Relaxed structures from a DFT study of interstitial O near the interface of HfO2/SiO2 on Si(001)

They can include metastable forms and reference structures, such as a clean host or a free molecule. Learned potentials proposed many of the starting structures, and made any amorphous part.

A periodic cell (H4Hf33O131Si122), relaxed in r2SCAN:
290
Lattice="10.8885 0 0 0 10.8885 0 1.0762 -0.3654 37.9438" pbc="T T T"
O 2.875 2.732 0.206
O 8.341 8.115 0.245
Si 9.486 9.266 0.219
Si 4.055 3.857 0.259
Si 2.027 7.038 0.32
Si 1.607 1.731 0.403
Si 4.135 9.388 0.388
Si 7.536 1.795 0.521
Si 7.22 6.965 0.466
Si 9.214 3.579 0.575
Si 0.272 8.142 1.523
Si 2.856 0.047 1.603
Si 5.706 2.778 1.641
Si 8.51 0.021 1.695
Si 3.047 5.464 1.708
Si 5.658 8.195 1.733
Si 8.335 5.375 1.783
Si 0.117 2.763 1.854
Si 4.302 1.373 2.954
Si 1.588 4.154 3.049
Si 9.814 6.788 2.968
Si 1.556 9.523 2.977
Si 7.064 9.57 3.022
Si 6.955 4.097 3.144
Si 4.363 6.803 3.107
Si 9.802 1.289 3.181
Si 5.659 0.022 4.375
Si 2.957 2.731 4.367
Si 8.373 2.7 4.442
Si 0.237 5.482 4.431
Si 2.936 8.185 4.383
Si 8.432 8.159 4.356
Si 5.666 5.46 4.521
Si 0.281 10.827 4.481
Si 4.315 9.536 5.749
Si 1.631 1.362 5.771
Si 7.008 1.351 5.775
Si 4.279 4.072 5.789
Si 9.762 4.083 5.765
Si 1.594 6.833 5.77
Si 7.084 6.826 5.785
Si 9.763 9.486 5.781
Si 8.389 -0.019 7.116
Si 0.242 2.716 7.132
Si 5.662 2.72 7.138
Si 2.937 5.458 7.136
Si 5.69 8.179 7.135
Si 2.978 0.009 7.155
Si 8.417 5.439 7.159
Si 0.23 8.147 7.161
Si 9.744 1.346 8.47
Si 4.34 1.367 8.517
Si 1.591 4.099 8.49
Si 7.026 4.072 8.492
Si 4.326 6.795 8.486
Si 9.769 6.793 8.53
Si 1.599 9.516 8.488
Si 7.056 9.528 8.503
Si 11.085 -0.039 9.835
Si 2.985 2.769 9.85
Si 5.718 0.01 9.874
Si 8.371 2.69 9.858
Si 5.677 5.432 9.874
Si 11.124 5.428 9.89
Si 2.979 8.168 9.858
Si 8.393 8.152 9.891
Si 1.597 1.354 11.074
Si 9.706 4.069 11.193
Si 1.618 6.806 11.211
Si 7.017 6.792 11.24
Si 4.383 9.516 11.198
Si 7.05 1.343 11.289
Si 4.35 4.087 11.283
Si 9.737 9.513 11.266
Si 2.998 0.066 12.433
Si 11.089 2.634 12.438
Si 8.362 5.423 12.615
Si 2.996 5.507 12.618
Si 11.143 8.147 12.593
Si 8.351 -0.067 12.698
Si 5.709 2.712 12.688
Si 5.704 8.165 12.655
Si 1.551 4.033 13.694
Si 1.712 9.566 13.756
Si 9.819 1.285 13.906
Si 9.767 6.788 13.938
Si 4.313 1.292 13.959
Si 7.039 4.083 14.077
Si 4.276 6.91 14.066
Si 7.023 9.469 14.165
Si 2.638 2.519 15.081
Si 10.976 5.157 15.103
Si 0.583 0.146 15.186
Si 8.77 2.892 15.238
Si 3.32 8.767 15.285
Si 5.142 10.399 15.297
Si 5.865 5.752 15.376
Si 8.279 7.837 15.475
O 1.579 1.375 15.558
O 9.891 4.028 15.634
O 7.113 6.734 15.712
H 0.91 5.778 16.157
O 3.019 3.36 16.392
O 8.276 2.059 16.534
O 11.225 10.22 16.563
H 5.445 -0.048 16.683
O 2.507 8.662 16.701
O 5.101 5.458 16.755
O 8.97 8.121 16.91
O 6.423 3.459 17.512
Si 1.306 9.356 17.589
O 10.053 5.911 17.877
Si 7.81 2.718 17.978
Si 2.562 3.388 17.97
O 1.04 3.989 18.054
Si 5.344 4.553 18.09
Si 9.812 7.486 18.181
O 11.257 8.211 18.205
O 9.152 3.544 18.403
O 2.623 1.885 18.512
O 3.841 4.172 18.605
Si 10.46 4.511 18.631
O 1.945 10.284 18.717
O 5.366 7.847 19.029
O 7.339 1.675 19.069
O 6.169 5.168 19.299
Si 2.019 0.801 19.553
O 9.021 7.705 19.566
O 11.394 1.313 19.853
O 6.59 10.235 20.027
O 10.656 4.776 20.183
Si 7.46 0.644 20.334
O 9.072 0.372 20.413
Hf 5.839 8.481 20.671
O 2.856 0.667 20.894
Si 6.393 4.984 20.888
Si 10.351 1.084 21.057
O 7.833 4.368 21.225
Si 9.137 7.995 21.178
O 5.215 4.03 21.478
O 6.301 6.482 21.488
O 3.329 5.836 21.642
O 10.294 8.974 21.552
O 7.067 1.326 21.728
O 7.714 8.458 21.829
O 10.057 2.468 21.915
Hf 9.723 4.504 21.877
O 9.314 6.59 22.039
O 4.229 8.346 21.976
O 1.606 7.808 22.051
O 2.771 3.22 22.21
Si 3.85 4.409 22.231
O 10.988 0.305 22.323
Si 3.053 7.266 22.346
O 4.944 -0.136 22.695
Hf 3.195 1.063 22.825
Hf 0.662 9.266 23.079
O 11.3 4.885 23.158
Hf 7.516 6.733 23.253
O 2.496 10.03 23.369
Hf 6.425 0.969 23.555
O 4.855 2.23 23.735
O 1.553 1.847 23.79
O 6.455 5.074 23.822
O 3.782 4.697 23.872
O 8.852 4.906 23.942
Hf 10.414 1.58 23.957
O 8.393 2.073 24.048
O 3.314 7.255 24.022
Hf 4.472 9.262 24.011
O 5.872 7.649 24.081
Hf 1.824 3.851 24.188
O 11.438 7.859 24.603
Hf 10.399 6.073 24.726
O 10.586 10.635 24.729
O 8.696 7.489 24.762
O 6.258 10.175 24.795
Hf 7.498 3.672 24.992
Hf 5.026 5.989 24.978
O 3.696 0.484 25.118
O 10.95 3.144 25.275
O 1.34 5.541 25.493
O 6.546 1.702 25.604
Hf 4.517 2.306 25.82
Hf 2.142 7.382 25.943
O 3.686 8.849 25.942
O 2.671 3.093 25.951
O 5.588 4.106 25.955
O 6.671 6.329 26.362
O 3.736 6.094 26.508
O 8.569 9.793 26.527
O 9.728 6.026 26.603
Hf 6.782 -0.198 26.694
Hf 8.26 7.621 26.746
O 1.242 9.151 26.841
Hf 3.003 10.519 26.845
Hf 10.491 10.455 26.757
O 1.416 0.817 26.868
O 7.965 3.781 26.918
O 9.894 1.484 27.03
Hf 0.894 2.757 27.134
O 4.69 0.87 27.403
O 6.428 8.871 27.544
Hf 6.464 4.929 27.874
O 9.944 7.966 28.015
O 1.906 6.946 28.054
O 7.255 1.109 28.206
O 10.345 3.935 28.221
O 2.18 3.845 28.342
Hf 8.828 2.513 28.351
O 4.869 3.609 28.397
Hf 3.315 5.528 28.453
O 7.986 6.174 28.572
Hf 9.911 5.887 28.715
O 2.759 9.718 28.83
O 5.175 6.397 28.855
Hf 11.698 8.541 28.936
O 10.594 10.359 28.872
Hf 5.572 1.84 29.192
O 0.906 1.894 29.383
O 7.246 3.462 29.411
Hf 5.73 8.349 29.357
O 5.365 10.488 29.714
O 3.694 1.507 29.927
O 11.033 6.97 30.116
Hf 2.352 2.996 30.183
O 9.24 1.892 30.275
O 2.912 5.15 30.384
O 7.345 8.237 30.357
Hf 3.534 10.358 30.497
Hf 10.869 0.517 30.56
O 9.498 4.661 30.78
O 4.363 8.463 30.889
O 0.949 9.383 30.867
O 5.835 2.483 31.258
Hf 7.9 3.244 31.36
O 1.921 0.865 31.64
O 1.051 3.721 31.65
Si 7.688 8.438 31.915
Si 10.563 4.515 31.966
O 3.491 3.404 32.08
O 7.063 4.929 32.093
Hf 11.144 7.882 32.075
O 9.151 7.889 32.202
O 9.871 0.095 32.279
O 2.368 7.234 32.271
O 7.432 9.981 32.316
Hf 2.494 5.206 32.417
Si 4.812 2.61 32.512
O 11.21 5.837 32.626
O 7.816 1.742 32.674
O 3.215 9.854 32.728
O 6.495 7.609 32.754
Si 8.4 0.265 32.907
Hf 4.049 7.971 32.913
Si 2.734 0.485 33.003
O 4.233 1.158 32.973
O 4.717 5.961 32.954
O 9.797 3.593 33.107
Si 6.364 5.958 33.077
O 5.427 3.335 33.856
O 11.202 8.713 33.915
O 1.918 0.779 34.345
O 2.419 5.197 34.412
O 8.265 0.067 34.547
O 7.179 5.856 34.509
Si 9.993 3.447 34.738
O 3.421 7.632 34.825
O 11.511 2.895 35.136
O 8.812 2.516 35.315
O 9.633 4.912 35.326
O 9.264 7.47 35.274
Si 10.769 8.131 35.327
Si 1.956 1.962 35.445
O 3.488 2.545 35.4
Si 5.111 2.802 35.357
Si 8.482 6.064 35.45
Si 2.447 6.462 35.397
Si 7.817 1.249 35.535
O 6.205 1.589 35.55
O 11.837 6.996 35.771
O 5.442 3.808 36.625
O 10.803 9.226 36.59
O 1.864 1.266 36.929
O 2.884 5.879 36.884
O 7.858 6.004 36.972
O 8.146 0.764 37.055
H 5.862 9.596 37.129
H 10.817 3.673 37.223
O 4.128 7.884 37.893

A periodic cell (H4Hf33O131Si122, charge -2), relaxed in r2SCAN:
290
Lattice="10.8885 0 0 0 10.8885 0 1.0762 -0.3654 37.9438" pbc="T T T"
O 2.88 2.722 0.171
O 8.339 8.109 0.209
Si 9.485 9.263 0.239
Si 4.057 3.851 0.281
Si 2.025 7.04 0.346
Si 1.612 1.727 0.42
Si 4.129 9.382 0.41
Si 7.532 1.79 0.548
Si 7.217 6.967 0.483
Si 9.207 3.571 0.597
Si 0.267 8.141 1.521
Si 2.85 0.043 1.608
Si 5.702 2.775 1.644
Si 8.51 0.014 1.698
Si 3.047 5.461 1.706
Si 5.656 8.19 1.739
Si 8.328 5.377 1.784
Si 0.122 2.758 1.855
Si 4.299 1.369 2.967
Si 9.81 6.787 2.981
Si 1.553 9.517 2.987
Si 7.062 9.568 3.036
Si 1.587 4.153 3.062
Si 4.363 6.795 3.119
Si 9.804 1.283 3.187
Si 6.953 4.094 3.152
Si 5.656 0.017 4.376
Si 2.954 2.729 4.366
Si 8.373 2.694 4.436
Si 0.238 5.482 4.43
Si 2.935 8.178 4.38
Si 8.43 8.156 4.356
Si 5.667 5.457 4.524
Si 0.281 10.824 4.483
Si 7.007 1.349 5.779
Si 1.632 1.36 5.778
Si 4.276 4.069 5.795
Si 9.761 4.079 5.768
Si 1.593 6.832 5.777
Si 7.084 6.825 5.794
Si 4.312 9.53 5.756
Si 9.761 9.484 5.788
Si 8.388 -0.02 7.111
Si 0.241 2.714 7.126
Si 5.661 2.717 7.133
Si 2.935 5.458 7.131
Si 5.689 8.177 7.132
Si 2.977 0.006 7.152
Si 8.418 5.436 7.155
Si 0.23 8.145 7.158
Si 9.744 1.345 8.472
Si 4.342 1.365 8.519
Si 1.59 4.098 8.491
Si 7.025 4.069 8.492
Si 4.324 6.793 8.489
Si 9.771 6.79 8.533
Si 1.597 9.513 8.491
Si 7.056 9.527 8.505
Si 11.085 -0.04 9.826
Si 8.372 2.69 9.846
Si 2.987 2.769 9.838
Si 5.72 0.009 9.866
Si 5.678 5.43 9.863
Si 11.123 5.425 9.884
Si 2.979 8.166 9.851
Si 8.394 8.151 9.882
Si 1.596 1.358 11.069
Si 9.704 4.066 11.195
Si 1.618 6.803 11.212
Si 7.018 6.789 11.238
Si 4.381 9.519 11.198
Si 7.052 1.343 11.286
Si 4.352 4.088 11.28
Si 9.738 9.512 11.265
Si 2.999 0.069 12.409
Si 11.087 2.633 12.417
Si 8.36 5.423 12.598
Si 3.001 5.505 12.608
Si 5.703 8.163 12.636
Si 11.147 8.151 12.579
Si 8.354 -0.064 12.686
Si 5.712 2.711 12.673
Si 1.555 4.022 13.686
Si 1.713 9.578 13.751
Si 4.311 1.292 13.945
Si 9.821 1.29 13.905
Si 9.767 6.792 13.929
Si 7.039 4.083 14.077
Si 4.287 6.905 14.067
Si 7.026 9.466 14.154
Si 2.643 2.509 15.059
Si 10.972 5.153 15.068
Si 0.584 0.153 15.156
Si 8.772 2.898 15.21
Si 5.874 5.752 15.349
Si 3.321 8.763 15.251
Si 5.135 10.388 15.266
Si 8.277 7.837 15.451
O 1.586 1.373 15.571
O 9.89 4.034 15.641
O 7.119 6.732 15.723
H 0.902 5.773 16.129
O 3.03 3.351 16.382
O 8.295 2.063 16.526
O 11.216 10.234 16.55
H 5.428 -0.059 16.655
O 5.12 5.455 16.745
O 2.507 8.671 16.683
O 8.966 8.12 16.903
O 6.425 3.441 17.515
Si 1.305 9.366 17.553
Si 2.577 3.392 17.948
O 10.066 5.92 17.89
Si 7.823 2.714 17.958
O 1.053 3.99 18.058
Si 5.355 4.553 18.072
Si 9.816 7.498 18.162
O 11.257 8.23 18.2
O 9.156 3.551 18.409
O 2.635 1.897 18.523
O 3.852 4.174 18.599
Si 10.47 4.511 18.614
O 1.937 10.289 18.702
O 7.374 1.679 19.073
O 5.267 7.817 19.064
O 6.189 5.14 19.299
Si 2.018 0.799 19.531
O 9.035 7.706 19.566
O 11.397 1.319 19.855
O 6.607 10.227 20.011
O 10.659 4.762 20.179
Si 7.465 0.631 20.321
O 9.078 0.359 20.437
Hf 5.808 8.467 20.63
O 2.844 0.661 20.888
Si 6.389 4.976 20.883
Si 10.359 1.081 21.056
Si 9.139 7.99 21.174
O 7.829 4.372 21.257
O 5.212 4.02 21.485
O 6.287 6.466 21.499
O 10.289 8.974 21.569
O 7.066 1.321 21.721
O 3.321 5.829 21.658
O 7.718 8.433 21.837
O 10.062 2.463 21.925
Hf 9.729 4.503 21.86
O 9.333 6.585 22.047
O 4.221 8.344 22.002
O 1.599 7.797 22.07
O 2.765 3.218 22.217
Si 3.85 4.403 22.235
O 11.006 0.307 22.325
Si 3.05 7.261 22.356
O 4.933 -0.133 22.698
Hf 3.185 1.054 22.807
Hf 0.659 9.264 23.083
O 11.299 4.878 23.164
Hf 7.511 6.729 23.231
O 2.494 10.029 23.376
Hf 6.425 0.968 23.537
O 4.853 2.227 23.727
O 1.558 1.846 23.802
O 6.452 5.066 23.837
O 3.784 4.686 23.881
Hf 10.417 1.581 23.95
O 8.852 4.902 23.953
O 3.31 7.244 24.036
Hf 4.476 9.255 24.004
O 8.396 2.07 24.053
O 5.873 7.642 24.091
Hf 1.823 3.849 24.191
O 11.434 7.863 24.615
Hf 10.396 6.075 24.719
O 10.582 10.637 24.733
O 8.69 7.486 24.762
O 6.264 10.174 24.787
Hf 7.502 3.671 24.993
Hf 5.028 5.986 24.984
O 3.698 0.481 25.125
O 10.951 3.138 25.282
O 1.335 5.541 25.496
O 6.544 1.703 25.597
Hf 4.515 2.304 25.798
Hf 2.142 7.38 25.947
O 3.686 8.849 25.944
O 2.671 3.093 25.959
O 5.588 4.103 25.975
O 6.666 6.337 26.375
O 3.736 6.091 26.515
O 8.569 9.796 26.53
O 9.727 6.031 26.602
Hf 6.783 -0.188 26.685
Hf 8.262 7.621 26.738
O 1.247 9.154 26.848
Hf 3.008 10.521 26.848
Hf 10.494 10.454 26.759
O 1.417 0.816 26.873
O 7.965 3.785 26.922
O 9.895 1.482 27.041
Hf 0.897 2.757 27.138
O 4.689 0.889 27.405
O 6.416 8.89 27.545
Hf 6.466 4.934 27.883
O 9.949 7.972 28.012
O 1.91 6.949 28.06
O 7.251 1.118 28.204
O 10.346 3.939 28.221
O 2.177 3.853 28.346
Hf 8.828 2.517 28.354
O 4.863 3.641 28.437
Hf 3.324 5.53 28.463
O 7.992 6.175 28.579
Hf 9.916 5.893 28.715
O 2.765 9.724 28.838
O 5.178 6.414 28.862
Hf 11.702 8.543 28.942
O 10.597 10.362 28.877
Hf 5.569 1.851 29.196
O 0.909 1.899 29.387
O 7.249 3.466 29.415
Hf 5.726 8.366 29.359
O 5.367 10.508 29.724
O 3.691 1.517 29.926
O 11.034 6.974 30.115
Hf 2.353 3.007 30.188
O 9.245 1.896 30.275
O 2.907 5.157 30.389
O 7.343 8.249 30.354
Hf 3.535 10.369 30.507
Hf 10.872 0.522 30.564
O 9.504 4.664 30.78
O 4.366 8.478 30.893
O 0.949 9.386 30.872
O 5.833 2.493 31.262
Hf 7.902 3.25 31.367
O 1.921 0.867 31.641
O 1.052 3.722 31.657
Si 7.689 8.441 31.914
Si 10.563 4.518 31.973
O 3.494 3.409 32.082
O 7.062 4.935 32.09
Hf 11.147 7.888 32.09
O 9.153 7.89 32.189
O 9.871 0.099 32.28
O 2.371 7.237 32.27
O 7.437 9.983 32.318
Hf 2.495 5.209 32.432
Si 4.813 2.615 32.522
O 11.213 5.841 32.626
O 7.815 1.741 32.662
O 3.209 9.857 32.731
O 6.497 7.612 32.752
Si 8.401 0.268 32.914
Hf 4.046 7.974 32.927
Si 2.732 0.49 33.01
O 4.233 1.156 32.957
O 4.72 5.966 32.953
O 9.793 3.598 33.108
Si 6.367 5.962 33.084
O 5.428 3.335 33.862
O 11.191 8.72 33.918
O 1.915 0.784 34.346
O 2.428 5.206 34.416
O 8.263 0.075 34.548
O 7.181 5.859 34.509
Si 9.991 3.45 34.747
O 3.417 7.635 34.82
O 11.511 2.896 35.125
O 8.803 2.519 35.3
O 9.631 4.919 35.32
O 9.259 7.473 35.258
Si 10.762 8.139 35.34
O 3.486 2.548 35.379
Si 5.112 2.806 35.375
Si 2.447 6.466 35.417
O 6.203 1.585 35.542
Si 1.956 1.962 35.459
Si 8.479 6.069 35.466
Si 7.816 1.25 35.553
O 11.829 6.993 35.748
O 5.445 3.809 36.631
O 10.806 9.226 36.595
O 1.868 1.263 36.931
O 2.879 5.889 36.892
O 7.853 6.008 36.975
O 8.154 0.771 37.06
H 5.859 9.592 37.149
H 10.789 3.645 37.228
O 4.127 7.88 37.884

A periodic cell (H4Hf33O131Si122, charge -2), relaxed in r2SCAN:
290
Lattice="10.8885 0 0 0 10.8885 0 1.0762 -0.3654 37.9438" pbc="T T T"
O 2.865 2.734 0.178
O 8.325 8.121 0.219
Si 9.476 9.27 0.236
Si 4.047 3.859 0.274
Si 1.602 1.733 0.417
Si 2.019 7.049 0.352
Si 4.121 9.394 0.407
Si 7.526 1.796 0.55
Si 7.21 6.971 0.482
Si 9.199 3.58 0.593
Si 0.258 8.15 1.521
Si 2.844 0.055 1.607
Si 5.693 2.786 1.639
Si 8.507 0.024 1.699
Si 3.045 5.47 1.707
Si 5.648 8.199 1.734
Si 8.323 5.386 1.785
Si 0.113 2.768 1.852
Si 4.291 1.383 2.964
Si 9.802 6.799 2.98
Si 1.544 9.53 2.984
Si 7.053 9.579 3.031
Si 6.943 4.106 3.148
Si 1.578 4.165 3.058
Si 4.355 6.809 3.118
Si 9.796 1.297 3.187
Si 5.647 0.031 4.372
Si 2.945 2.744 4.363
Si 8.363 2.709 4.432
Si 0.23 5.495 4.427
Si 2.926 8.193 4.376
Si 8.421 8.171 4.353
Si 5.66 5.472 4.521
Si 0.273 10.839 4.481
Si 1.622 1.377 5.775
Si 6.995 1.367 5.774
Si 4.266 4.087 5.79
Si 9.749 4.096 5.763
Si 1.582 6.85 5.773
Si 7.074 6.842 5.791
Si 4.301 9.547 5.751
Si 9.75 9.502 5.783
Si 2.966 0.024 7.148
Si 8.377 0 7.104
Si 0.229 2.732 7.121
Si 5.65 2.736 7.128
Si 2.925 5.477 7.125
Si 5.677 8.195 7.126
Si 8.408 5.454 7.151
Si 0.219 8.163 7.153
Si 4.328 1.385 8.514
Si 9.731 1.366 8.467
Si 1.576 4.12 8.483
Si 7.013 4.088 8.487
Si 4.31 6.814 8.483
Si 9.758 6.811 8.528
Si 1.584 9.534 8.488
Si 7.042 9.55 8.496
Si 11.071 -0.016 9.821
Si 8.359 2.712 9.842
Si 2.97 2.79 9.829
Si 2.966 8.188 9.846
Si 5.708 0.031 9.858
Si 11.11 5.446 9.877
Si 5.664 5.45 9.856
Si 8.38 8.178 9.872
Si 1.578 1.385 11.065
Si 9.693 4.089 11.189
Si 1.6 6.826 11.205
Si 7.003 6.817 11.223
Si 4.367 9.545 11.189
Si 7.037 1.366 11.28
Si 4.333 4.109 11.269
Si 9.719 9.54 11.258
Si 2.984 0.096 12.399
Si 11.072 2.659 12.421
Si 2.98 5.523 12.595
Si 8.35 5.458 12.581
Si 5.691 8.19 12.623
Si 11.127 8.179 12.569
Si 8.339 -0.035 12.686
Si 5.691 2.733 12.662
Si 1.54 4.048 13.693
Si 1.686 9.613 13.735
Si 4.289 1.319 13.941
Si 9.798 1.325 13.912
Si 9.751 6.821 13.922
Si 7.023 4.119 14.046
Si 4.265 6.929 14.039
Si 7.009 9.49 14.149
Si 2.627 2.535 15.068
Si 10.957 5.189 15.067
Si 0.567 0.183 15.155
Si 8.745 2.952 15.196
Si 3.282 8.774 15.227
Si 5.103 10.403 15.25
Si 5.854 5.779 15.316
Si 8.262 7.859 15.448
O 1.571 1.399 15.581
O 9.863 4.081 15.637
O 7.084 6.77 15.722
H 0.873 5.811 16.138
O 3.027 3.377 16.387
O 8.23 2.151 16.514
O 11.201 10.243 16.537
H 5.391 -0.05 16.644
O 5.096 5.475 16.712
O 2.467 8.641 16.659
O 8.938 8.126 16.91
Si 1.289 9.375 17.542
O 6.48 3.575 17.694
O 10.061 5.951 17.936
Si 7.859 2.761 17.988
Si 2.592 3.42 17.96
O 1.076 4.03 18.082
Si 5.343 4.666 18.098
Si 9.781 7.529 18.191
O 11.216 8.28 18.227
O 9.22 3.541 18.428
O 2.677 1.925 18.527
O 3.856 4.224 18.6
O 1.987 10.308 18.641
Si 10.498 4.545 18.654
O 7.419 1.633 19.013
O 6.048 5.508 19.262
Si 2.073 0.795 19.509
O 8.948 7.747 19.567
O 11.447 1.291 19.829
O 6.614 10.198 19.937
O 4.24 8.061 20.005
O 10.674 4.789 20.216
Si 7.518 0.601 20.261
O 9.123 0.292 20.366
O 2.931 0.625 20.847
Si 6.372 5.162 20.822
Si 10.395 1.03 21.014
O 7.796 4.451 21.076
Hf 5.768 8.822 21.121
Si 3.308 7.512 21.238
Si 9.064 7.992 21.189
O 3.245 5.881 21.295
O 5.213 4.172 21.394
O 6.339 6.622 21.521
O 1.843 8.084 21.516
O 10.284 8.885 21.566
O 7.116 1.258 21.666
O 10.051 2.42 21.85
Hf 9.661 4.475 21.848
O 7.713 8.574 21.927
Si 3.783 4.545 22.037
O 9.22 6.568 22.012
O 2.77 3.293 22.096
O 11.056 0.24 22.264
O 4.295 8.141 22.386
O 5.22 10.408 22.549
Hf 3.205 1.001 22.786
Hf 0.843 9.13 22.885
O 11.274 4.884 23.107
Hf 7.509 6.69 23.332
O 2.6 10.012 23.329
Hf 6.516 0.861 23.51
O 4.871 2.04 23.599
O 1.615 1.847 23.66
O 3.751 4.828 23.685
O 6.447 5.037 23.827
Hf 10.452 1.547 23.892
O 8.853 4.88 23.937
O 8.414 2.021 23.996
Hf 1.861 3.876 24.071
O 5.97 7.63 24.233
Hf 4.44 9.142 24.201
O 11.543 7.796 24.426
O 3.429 7.301 24.457
O 10.629 -0.222 24.717
Hf 10.432 6.064 24.7
O 8.765 7.469 24.771
O 6.276 10.153 24.846
Hf 7.488 3.625 24.992
Hf 4.972 5.964 24.979
O 3.72 0.38 25.108
O 10.997 3.099 25.184
O 6.565 1.673 25.534
O 1.349 5.5 25.492
Hf 4.526 2.234 25.721
O 2.71 3.086 25.825
O 5.567 4.021 25.919
Hf 2.204 7.326 25.997
O 3.807 8.879 26.252
O 6.709 6.271 26.365
O 8.633 9.785 26.503
O 3.767 5.953 26.598
O 9.777 6.014 26.6
Hf 6.859 -0.24 26.704
Hf 8.295 7.587 26.746
Hf 10.55 10.485 26.721
O 1.249 9.138 26.835
O 1.439 0.853 26.858
O 7.965 3.751 26.911
Hf 3.034 10.545 26.945
O 9.92 1.51 27.013
Hf 0.919 2.79 27.06
O 4.662 0.976 27.398
O 6.547 8.831 27.562
Hf 6.482 4.931 27.88
O 9.944 7.926 28.045
O 1.97 6.954 28.149
O 7.256 1.13 28.177
O 10.377 3.924 28.198
O 2.222 3.795 28.323
Hf 8.862 2.503 28.357
O 4.886 3.681 28.483
Hf 3.356 5.499 28.523
O 8.009 6.138 28.585
Hf 9.934 5.864 28.727
O 5.21 6.406 28.896
O 2.677 9.791 28.912
O 10.586 10.353 28.852
Hf 11.684 8.526 28.953
Hf 5.581 1.891 29.173
O 0.889 1.876 29.41
O 7.269 3.448 29.413
Hf 5.762 8.344 29.357
O 5.371 10.469 29.639
O 3.724 1.512 29.941
O 11.031 6.935 30.135
Hf 2.338 2.961 30.193
O 9.227 1.858 30.279
O 2.877 5.087 30.428
O 7.36 8.223 30.379
Hf 3.582 10.366 30.525
Hf 10.863 0.482 30.561
O 9.514 4.621 30.775
O 4.39 8.469 30.895
O 11.748 9.352 30.89
O 5.835 2.485 31.258
Hf 7.901 3.219 31.371
O 1.937 0.823 31.633
O 1.043 3.662 31.688
Si 7.686 8.409 31.942
Si 10.56 4.472 31.978
O 3.476 3.357 32.117
O 7.072 4.913 32.098
Hf 11.131 7.841 32.098
O 9.139 7.842 32.236
O 9.867 0.097 32.298
O 2.367 7.191 32.266
O 7.437 9.954 32.34
Si 4.814 2.579 32.52
Hf 2.479 5.157 32.456
O 11.207 5.79 32.643
O 7.792 1.714 32.675
O 3.206 9.817 32.739
O 6.483 7.584 32.766
Si 8.397 0.249 32.927
O 4.251 1.104 32.942
Hf 4.04 7.932 32.917
Si 2.737 0.453 33.009
O 4.718 5.925 32.964
O 9.768 3.566 33.111
Si 6.365 5.93 33.091
O 5.433 3.298 33.861
O 11.197 8.693 33.924
O 1.921 0.765 34.343
O 2.419 5.181 34.444
O 7.179 5.835 34.518
O 8.258 0.057 34.564
Si 9.979 3.428 34.748
O 3.415 7.613 34.822
O 11.501 2.872 35.123
O 8.792 2.505 35.316
O 9.63 4.899 35.323
O 9.26 7.455 35.272
Si 10.762 8.124 35.345
O 3.483 2.529 35.38
Si 5.107 2.788 35.374
Si 2.444 6.452 35.427
Si 1.952 1.945 35.452
Si 8.479 6.051 35.468
Si 7.807 1.233 35.562
O 6.194 1.566 35.563
O 11.83 6.985 35.773
O 5.436 3.803 36.624
O 10.799 9.223 36.594
O 1.861 1.256 36.93
O 2.882 5.885 36.907
O 7.854 5.996 36.981
O 8.147 0.759 37.073
H 5.85 9.602 37.145
H 10.786 3.656 37.226
O 4.113 7.894 37.889
